amorphous Al₂O₃/amorphous SiO₂ heterostructure, Al atom (bonded to 4 O at 1.75 to 1.84 Å; 3.0 Å from the defect's centre; 5.4 Å into the amorphous Al2O3 from the interface) at an O vacancy (charge +2; 5.2 Å into the amorphous Al2O3 from the interface) in a stack by r²SCAN ΔSCF on HSE06 geometries (remark: atoms' shifts narrowly missed their lab check; one small model of the interface; includes a wider rearrangement of the stack; the frozen core made Al's shifts 12% off in test molecules) => Al 2p BE shift (reference: mean peak position inside the amorphous Al₂O₃, defect absent) 0.87 eV
rhombohedral LaAlO3 (space group R-3c), N on O's site next to a vacancy of O, charge -1, atom: Al with 1 N at 1.89 Å and 4 O at 1.89 to 1.92 Å, 1.9 Å from the defect by r²SCAN ΔSCF (remark: such values missed their lab check, which had only other elements) => ΔE_B(Al 2p) relative to the perfect crystal -0.96 eV, Al 2p initial-state CLS vs. defect-free bulk -0.48 eV, final-state term of the Al 2p CLS (referenced to the defect-free bulk) -0.48 eV
amorphous Al2O3 on amorphous InGa3Zn2O8, Al atom (bonded to 5 O at 1.79 to 2.12 Å; bonded to the added O; 2.7 Å into the amorphous Al2O3 from the interface) at interstitial O (charge 0; 2.9 Å into the amorphous Al2O3 from the interface) in a stack by HSE06 ΔSCF (remark: atoms' shifts narrowly missed their lab check; one small model of the interface; includes a wider rearrangement of the stack; the frozen core made Al's shifts 12% off in test molecules) => Al 2p BE shift (reference: mean peak position inside the amorphous Al₂O₃, defect absent) -0.07 eV
aluminum nitride (AlN), Hᵢ-Y_Al complex, charge -1, atom: Al with 1 H at 1.76 Å and 4 N at 1.88 to 1.96 Å, 1.8 Å from the defect by HSE06 ΔSCF on r²SCAN geometries (remark: such values missed their lab check, which had only other elements) => ΔE_B(Al 2p) relative to the perfect crystal -0.81 eV
amorphous Al₂O₃/amorphous InGaZnO₄ heterostructure, Al atom (bonded to 5 O at 1.78 to 1.93 Å; 4.7 Å from the defect's centre; 1.1 Å into the amorphous Al2O3 from the interface) at an O vacancy with added N (charge +5; 1.9 Å into the amorphous InGaZnO4 from the interface) in a stack by HSE06 ΔSCF (remark: atoms' shifts narrowly missed their lab check; one small model of the interface; includes a wider rearrangement of the stack; an unsure alignment; atoms move off their sites; the passivant doesn't stay bonded at the defect; the frozen core made Al's shifts 12% off in test molecules) => ΔBE (Al 2p, same atom, with defect minus without) 0.97 eV
Mo(110)/a-Al₂O₃/Mo(110), Al atom (bonded to 6 O at 1.85 to 2.09 Å; 3.0 Å into the amorphous Al2O3 from the electrode's outer plane) in a stack by LAK ΔSCF on r²SCAN geometries (remark: atoms' shifts narrowly missed their lab check; one small model of the interface; the stack has a lower, rebuilt form; the shift's zero is unsure by a few tenths of an eV; the frozen core made Al's shifts 12% off in test molecules) => Al 2p BE shift (reference: mean peak position in amorphous Al₂O₃, 3–5.5 Å from the metal) -0.24 eV